Relaxed structures from a DFT study of an As vacancy near the interface of Al2O3 on cation-terminated In0.5Ga0.5As(001)

They can include metastable forms and reference structures, such as a clean host or a free molecule. Learned potentials proposed many of the starting structures, and made any amorphous part.

A periodic cell (Al116As95Ga56H4In56O196, charge +1), relaxed in HSE06:
523
Lattice="11.849 11.7451 0 -11.849 11.7451 0 0.4268 0.5867 31.418" pbc="T T T"
In -5.331 5.632 0.028
In -5.34 17.395 0.015
Ga -2.755 3.143 0.094
O -3.991 10.581 0.131
O 7.867 10.584 0.126
In 0.508 11.841 0.081
In -11.362 11.865 0.058
Ga -2.772 14.877 0.068
Ga 2.664 3.331 0.232
Ga 2.674 15.055 0.237
In -0.413 6.602 0.272
In -0.433 18.37 0.275
In -5.711 11.802 0.463
In 6.146 11.805 0.459
Ga -8.934 9.182 0.84
Ga 2.935 9.162 0.842
Ga -2.883 9.265 0.832
Ga 8.971 9.277 0.839
As 4.398 4.756 1.52
As 4.401 16.495 1.523
As -1.592 16.46 1.647
As -1.584 4.721 1.664
As -4.2 13.554 1.657
As 7.658 13.554 1.662
As -4.309 19.207 1.749
As -4.312 7.457 1.756
As 1.559 7.471 1.826
As -10.155 13.422 1.819
As 1.703 13.411 1.83
As 1.548 19.235 1.831
As -1.299 10.773 1.869
As 10.556 10.785 1.87
As -7.421 10.637 2.015
As 4.441 10.629 2.009
In 0.062 3.227 3.111
In -5.916 15.021 3.073
In 0.057 14.969 3.096
In 5.95 15.025 3.075
Ga 3.117 6.091 3.196
Ga -2.818 12.111 3.219
Ga 9.042 12.119 3.227
Ga -2.95 17.823 3.248
Ga 3.121 17.848 3.185
Ga -2.945 6.083 3.257
In -5.841 8.969 3.273
In 6.019 8.967 3.275
In 0.093 9.12 3.299
In 0.096 20.891 3.316
Ga -8.835 12.11 3.404
Ga 3.028 12.095 3.401
As 1.699 4.638 4.635
As -4.206 10.54 4.62
As 7.656 10.54 4.619
As 1.702 16.385 4.606
As -1.517 1.857 4.719
As -4.306 4.633 4.704
As -7.493 7.608 4.738
As -1.533 7.592 4.679
As 4.357 7.607 4.732
As -7.382 13.569 4.727
As -1.524 13.594 4.701
As 4.487 13.558 4.71
As -4.322 16.378 4.696
As -1.528 19.334 4.667
As 1.697 10.545 4.787
As -10.165 10.579 4.816
In 0.112 6.136 6.106
Ga -2.882 9.086 6.139
Ga 8.989 9.092 6.129
In -5.804 12.001 6.114
In 6.071 12.011 6.11
In 0.052 12.06 6.139
Ga 3.063 14.989 6.137
In 0.122 17.879 6.088
In 0.062 0.366 6.197
Ga -2.894 3.244 6.204
Ga 3.041 3.235 6.183
In 5.98 6.142 6.168
In -5.843 6.152 6.17
Ga -8.811 9.095 6.23
Ga 3.047 9.09 6.228
Ga -2.911 14.979 6.18
As -1.492 4.719 7.637
As -4.242 7.635 7.634
As 1.662 7.607 7.642
As 7.619 7.617 7.598
As -7.421 10.584 7.629
As -1.528 10.568 7.606
As 4.455 10.58 7.618
As 10.332 10.569 7.617
As -4.251 13.477 7.632
As 1.679 13.527 7.587
As 7.611 13.478 7.645
As -1.487 16.44 7.594
As 4.409 16.431 7.634
As 1.664 19.335 7.634
As 1.658 1.832 7.701
As 4.383 4.702 7.668
Ga 3.074 12.088 9.025
Ga 2.987 6.137 9.125
Ga -2.842 6.182 9.109
In 0.013 9.047 9.069
In -5.863 9.086 9.093
In 6.064 9.115 9.06
Ga -8.808 12.045 9.084
Ga -2.887 12.012 9.095
Ga 8.996 12.034 9.107
In -5.851 14.956 9.084
In 0.079 14.961 9.086
In 6.015 14.966 9.091
Ga -2.835 17.907 9.057
Ga 3.039 17.876 9.095
In 0.064 20.825 9.07
In 0.093 3.347 9.216
As 1.615 10.629 10.443
As -4.236 4.709 10.544
As 4.481 7.563 10.527
As -10.185 10.548 10.524
As -4.275 10.559 10.548
As -4.193 16.422 10.51
As -1.477 7.594 10.641
As 7.63 10.551 10.58
As -7.46 13.521 10.566
As -1.49 13.465 10.558
As 4.418 13.498 10.564
As 10.358 13.508 10.588
As 1.665 16.426 10.566
As -1.491 19.34 10.572
As 4.414 19.321 10.554
As 1.583 4.923 10.774
Ga 3.306 9.369 11.592
Ga -2.851 3.278 12.013
Ga 2.972 3.262 11.96
In 6.172 6.184 12.027
Ga -2.923 9.071 11.99
Ga 8.997 9.062 12.024
In 11.946 12 12.03
In -5.825 12.062 12.015
In 6.072 12.079 12.021
Ga -2.836 14.968 12.004
Ga 3.028 14.958 12.018
Ga 3.003 20.781 11.955
In -5.816 6.151 12.059
In 0.069 12.006 12.088
In 0.105 17.887 12.075
In 0.197 6.597 12.512
As -7.457 10.503 13.34
As 4.406 10.512 13.388
As -7.273 16.332 13.358
As 1.655 1.812 13.467
As -1.502 4.761 13.509
As -4.216 7.588 13.541
As -1.526 10.454 13.467
As 10.341 10.508 13.491
As -4.167 13.502 13.472
As 1.662 13.518 13.508
As 7.636 13.581 13.499
As -1.457 16.371 13.538
As 4.417 16.394 13.482
As 1.677 19.38 13.546
As -4.133 19.327 13.586
Ga -8.788 11.988 14.738
In -0.125 8.64 14.789
Ga 2.992 11.925 14.833
In -5.857 9.134 14.865
In 6.021 9.101 14.868
Ga -2.816 11.981 14.915
Ga 8.973 12.023 14.882
Ga 3.062 17.852 14.942
In -0.089 3.134 14.951
In -5.785 14.869 15.004
In 5.921 14.901 15.013
In -0.026 20.738 15.038
Ga -2.855 6.106 15.106
In 0.091 14.932 15.107
Ga -2.766 17.791 15.075
Ga 3.561 5.755 15.154
As 1.483 10.445 16.104
As 1.965 4.347 16.248
As -10.261 10.713 16.22
As -4.371 10.717 16.307
As 7.448 10.745 16.3
As -7.23 13.087 16.294
As 4.499 13.137 16.345
As 4.513 7.57 16.428
As 4.507 19.316 16.364
As -1.426 13.277 16.508
As 10.331 13.333 16.512
As -4.147 16.255 16.526
As 7.594 16.26 16.511
As 1.787 16.405 16.487
As -1.439 7.355 16.702
As -1.41 19.175 16.672
Ga 2.912 20.807 17.396
Ga -3.066 9.038 17.472
Ga 2.826 9.035 17.525
Ga 8.81 9.11 17.464
Ga 3.078 14.585 17.647
Ga -8.648 14.399 17.666
In -5.448 6.42 17.791
In -5.33 18.184 17.781
In 0.404 0.512 18.013
In 0.476 12.084 18.012
Ga -2.92 14.506 18.019
Ga 8.831 14.604 18.015
O 1.553 19.751 18.15
O 1.503 7.823 18.235
In 1.605 5.771 18.257
In -5.685 12.054 18.293
In 6.123 12.119 18.312
In 0.579 17.911 18.304
O -4.473 8.122 18.386
O 7.442 8.163 18.385
O 1.652 2.118 18.614
O 1.624 13.778 18.586
O -3.978 13.214 18.938
O 7.861 13.243 18.939
O 4.332 15.072 18.946
H -2.219 3.726 19.025
O 3.164 10.018 18.965
O -7.49 15.082 18.953
H -2.191 15.426 19.037
O -9.003 10.03 19.076
O -3.144 10.134 19.118
O 8.85 10.162 19.074
O 3.36 5.991 19.53
O 3.35 17.758 19.519
O -7.473 12.462 19.58
O 4.424 12.464 19.628
Al 1.406 20.732 19.587
Al -4.638 9.262 19.739
O -6.111 10.251 19.66
O 5.913 10.333 19.718
O 0.738 16.325 19.75
O 0.815 4.645 19.823
Al 4.638 4.819 19.81
Al 0.897 8.357 19.766
O -0.592 9.221 19.848
Al 7.343 9.307 19.759
Al 4.564 16.577 19.79
O -5.785 17.612 19.763
O 6.049 17.577 19.787
O -0.195 11.659 19.93
O 11.68 11.795 19.941
O -0.275 21.101 19.858
Al 1.206 2.939 20.117
Al -1.732 10.639 20.121
Al 10.252 10.642 20.128
Al -7.791 10.805 20.137
Al 4.167 10.784 20.131
Al 1.181 14.657 20.06
O -0.005 18.691 20.448
Al -7.407 13.983 20.602
Al 4.419 14 20.591
O 0.047 7.075 20.712
O -0.346 2.533 20.828
Al -3.8 13.214 20.758
Al 8.046 13.236 20.761
O -0.345 14.194 20.82
O 2.298 8.347 20.872
O -5.528 13.967 20.9
O 6.319 13.981 20.916
O 2.313 20.072 20.949
Al 3.156 6.86 21.043
Al 3.108 18.547 21.01
O 2.662 2.927 21.109
O -2.244 12.243 21.091
O 9.611 12.24 21.119
O 2.623 14.663 21.085
O -4.676 8.212 21.206
O 7.274 8.194 21.175
Al 0.49 17.232 21.225
Al 0.5 5.532 21.308
Al 6.273 6.718 21.346
Al -0.783 20.075 21.325
Al -5.653 6.698 21.355
O -7.053 15.779 21.386
O 4.765 15.774 21.378
O -2.217 21.259 21.374
Al -0.962 8.422 21.486
O -2.348 9.658 21.52
O -3.234 14.833 21.504
O 8.607 14.858 21.507
Al -0.379 12.529 21.585
Al 11.448 12.606 21.635
O -8.635 10.635 21.786
O 3.272 10.63 21.78
O -4.47 11.924 21.918
O 7.393 11.963 21.946
Al -1.5 14.997 21.945
Al -5.05 15.418 21.925
Al 6.75 15.446 21.926
Al -1.525 3.304 21.95
O 2.194 5.677 21.996
O 4.626 6.938 21.952
O 2.138 17.39 21.991
O 4.561 18.662 21.993
O -0.889 4.946 22.232
O -7.49 12.924 22.173
O 4.351 12.97 22.191
O -0.856 16.635 22.207
O -4.855 17.177 22.334
Al 3.119 4.086 22.449
Al 2.185 9.294 22.398
O 1.281 12.643 22.377
O -10.567 12.694 22.378
Al 3.094 15.814 22.437
O 6.947 17.196 22.368
O -2.031 7.429 22.51
O 0.352 9.124 22.499
O -1.893 19.125 22.46
Al -3.29 20.289 22.485
O 0.38 20.787 22.525
Al 2.194 21 22.466
Al -3.449 8.594 22.551
Al -5.817 12.818 22.633
Al 6.028 12.857 22.627
Al -2.826 11.445 22.787
Al 9.019 11.512 22.813
Al -8.948 12.116 22.817
Al 2.922 12.11 22.805
O -0.95 11.449 23.013
O 10.907 11.439 23.011
O -0.806 2.332 23.248
O -0.796 14.09 23.282
O -5.273 14.426 23.362
O 6.572 14.456 23.374
Al -1.586 6.059 23.509
Al -1.515 17.755 23.471
O 1.623 3.773 23.588
O 2.897 8.098 23.554
O 8.604 9.96 23.644
O 1.643 15.475 23.612
O 2.911 19.845 23.63
O 4.194 4.765 23.702
O -3.328 9.981 23.732
O 4.181 16.495 23.698
Al 1.071 2.078 23.786
Al 3.821 6.564 23.818
Al 0.018 10.275 23.831
Al 1.059 13.79 23.779
Al 3.825 18.298 23.811
O -4.202 19.432 23.814
Al -0.008 21.964 23.806
O -4.278 7.704 23.883
O -2.957 12.884 23.936
O 1.846 10.336 24.035
O 8.887 12.916 23.966
Al -4.502 17.728 24.024
Al -4.597 6 24.068
O 1.829 22.083 24.054
O -2.847 16.915 24.233
O -2.903 5.199 24.254
O -9.019 13.057 24.347
O -0.087 6.384 24.418
O -5.632 12.199 24.388
O 6.216 12.218 24.388
O 2.824 13.017 24.354
O -0.061 18.087 24.439
Al -4.449 13.497 24.592
Al 7.379 13.526 24.609
Al 1.194 5.132 24.716
O 5.3 6.828 24.721
Al 1.218 16.834 24.73
O 5.294 18.549 24.749
Al -1.508 13.426 24.909
Al 10.344 13.449 24.919
Al 2.436 8.964 25.038
Al -3.673 8.947 25.142
Al 8.215 8.947 25.081
Al 2.426 20.724 25.088
O 0.273 1.481 25.234
O 2.64 5.97 25.223
O -0.795 9.581 25.227
O 0.269 13.169 25.228
Al -6.764 16.418 25.24
O -5.008 16.548 25.23
O -0.79 21.304 25.23
Al 5.044 16.396 25.252
O 6.805 16.528 25.264
O 2.658 17.677 25.253
O -5.486 9.555 25.441
O 6.396 9.559 25.381
O -2.345 19.317 25.545
O -2.351 7.581 25.554
Al -3.3 4.158 25.724
Al -0.425 7.797 25.699
Al -3.274 15.888 25.717
Al -0.419 19.509 25.695
O -1.585 3.386 25.782
O -1.578 15.105 25.805
Al -6.437 8.157 25.914
Al 5.433 8.174 25.874
Al -5.742 11.241 25.881
Al 6.117 11.237 25.864
Al -8.128 13.236 25.882
Al 3.716 13.207 25.881
O -3.976 14.267 26.04
O -7.199 14.799 25.965
O 4.633 14.776 25.974
O 7.871 14.274 26.069
O 1.278 8.329 26.171
O 3.755 8.76 26.163
O 1.269 20.057 26.201
O 3.745 20.509 26.211
O 1.056 4.332 26.294
O -2.081 12.256 26.295
O 9.788 12.261 26.291
O 1.063 16.047 26.317
O -7.242 11.846 26.548
O 4.613 11.819 26.545
O -3.229 9.706 26.717
O 8.629 9.714 26.673
Al -1.541 10.52 26.7
Al 10.322 10.516 26.689
Al 0.764 1.068 26.84
Al 0.766 12.797 26.838
O 4.545 5.386 26.883
O 4.546 17.106 26.916
Al 2.64 5.129 27
O -0.683 6.592 27.045
Al 2.639 16.852 27.028
Al -2.451 18.41 27.049
Al -0.402 3.687 27.087
Al -2.448 6.669 27.06
O -5.25 7.469 27.089
O 6.596 7.491 27.071
O 0.265 11.184 27.065
O 2.419 13.232 27.123
O -9.431 13.257 27.116
Al -0.399 15.412 27.105
O -0.688 18.318 27.051
O 0.281 22.937 27.052
O -4.876 12.07 27.23
O 6.982 12.066 27.215
O -3.12 16.81 27.249
O -3.107 5.062 27.261
Al 8.492 13.04 27.38
Al -3.366 13.055 27.389
Al 2.632 8.119 27.557
Al 2.621 19.848 27.589
Al -6.987 15.442 27.729
Al 4.87 15.414 27.741
O -0.272 2.092 27.868
O -0.269 13.812 27.88
O 1.947 6.481 27.955
Al 7.66 8.859 28.014
O 1.94 18.207 27.983
Al 5.611 6.362 28.111
Al -4.19 8.841 28.054
Al 5.619 18.078 28.13
O 3.114 3.839 28.192
O -0.995 9.453 28.204
O 3.12 15.557 28.216
O -0.999 21.22 28.207
Al 0.293 6.229 28.437
O 4.193 7.595 28.373
O 6.089 9.727 28.428
Al 5.44 12.124 28.354
Al -6.412 12.163 28.363
Al 0.28 17.959 28.449
O 4.19 19.316 28.393
O -2.959 7.472 28.478
O -5.749 9.697 28.471
O 4.931 13.848 28.478
O -6.925 13.88 28.479
O -3.126 14.446 28.527
O 8.814 14.434 28.534
O -5.591 16.4 28.466
O 6.283 16.364 28.475
O -2.963 19.23 28.455
Al 0.4 10.406 28.605
Al 0.392 22.18 28.609
O -0.068 4.518 28.676
O 1.997 9.535 28.661
Al -3.855 16 28.716
Al 8.025 15.979 28.725
O -0.074 16.246 28.693
O 1.986 21.29 28.672
O 9.255 12.082 28.842
Al -8.753 13.727 28.751
Al 3.1 13.703 28.757
O -2.586 12.094 28.856
O -8.113 11.928 29.138
O 3.736 11.908 29.141
Al 10.593 13.169 29.228
Al -1.201 13.105 29.252
Al -6.64 8.561 29.431
Al 5.218 8.584 29.408
Al -1.836 20.238 29.446
Al -1.826 8.485 29.459
O -3.364 9.527 29.515
O 8.463 9.524 29.496
O 6.186 7.128 29.741
O -0.369 7.203 29.677
Al -8.797 10.493 29.743
Al 3.051 10.478 29.748
O -0.043 11.745 29.73
O -0.388 18.945 29.678
O -0.066 23.537 29.711
O -5.667 7.102 29.76
Al -3.768 11.176 29.782
Al 8.083 11.174 29.78
O -5.322 12.05 29.84
O 6.53 12.043 29.838
O 1.737 2.155 29.913
O 1.735 13.87 29.92
Al 0.65 3.555 30.015
Al 0.653 15.277 30.024
O -3.53 4.756 30.447
O -3.544 16.516 30.439
O -0.948 2.701 30.559
O -7.661 9.388 30.573
O 4.202 9.384 30.569
O -0.952 14.418 30.556
H -7.709 15.03 30.678
H 4.153 14.997 30.693
O 1.492 4.666 31.068
O 1.5 16.381 31.078
O -1.39 8.789 31.188
O -9.691 10.797 31.225
O 2.166 10.77 31.236
O -1.398 20.553 31.175
